According to DFT (LDA), rhombohedral Cd₃Pr (R-3m, no. 166) (+2% biaxial strain in the (0001) plane) has a density of states within about 0.4 eV of the Fermi level of 2.339 states/eV per atom and a largest spin moment on one atom of 2.229 μB.

According to CHGNet 0.3.0 (machine-learned potential), orthorhombic Nb₂O₅ (Pmmn, no. 59) (-1% uniaxial strain along [001]) (remark: without LO-TO splitting) has a highest zone-center phonon of 867 cm-1. Measurements on unstrained Nb2O5 (H, P2/m) find a highest zone-centre phonon of 995 cm⁻¹ (298 K).

At the rSCAN level, W3RuN4 (P3m1) shows a density of states within about 0.2 eV of the Fermi level of 0.602 states/eV per atom.

At the PBE+D3 level, trigonal Al₃AsSb₂ (P3m1, no. 156) (-3% biaxial strain in the (10-10) plane) (remark: doubtful: the gap is so narrow that the bands may be inverted) shows an electron effective mass of 0.12 m_e.